Calculated properties

At the DFT (r2SCAN) level, the Ba_{In} defect in ordered In0.5Al0.5P [P-4m2] shows a Bader charge on Ba for defect charge state q = +1 of 1.35 e, a Bader charge on Ba for defect charge state q = 0 of 1.32 e and a Bader charge on Ba for defect charge state q = -1 of 1.31 e.